Calculated properties

## Sn3Rb2O7 in P-1, No. 2
r²SCAN results
hole self-trapping energy: 0.89 eV
depth of the self-trapped hole's level: 1.99 eV
depth of the level of a hole self-trapped on O: 1.99 eV